Simulation summary

## tin lead oxide (Sn<sub>3</sub>PbO<sub>8</sub>) [Pm, no. 6], biaxial ε<sub>∥</sub> = -2%, (001) plane
HSE06 results
strong-absorption onset (α = 10 μm⁻¹): 3.356 eV
589 nm reflectivity: 14.36 %
real refractive index (589 nm): 2.220
imaginary refractive index (589 nm): 0.003
real refractive index (193 nm): 2.097
imaginary refractive index (193 nm): 0.628

## 2H delafossite YCuO<sub>2</sub>, biaxial ε<sub>∥</sub> = -3%, (0001) plane
r²SCAN results
strong-absorption onset (α = 10 μm⁻¹): 3.177 eV
589 nm reflectivity: 15.94 %
real refractive index (589 nm): 2.329
imaginary refractive index (589 nm): 0.000
real refractive index (193 nm): 2.144
imaginary refractive index (193 nm): 0.742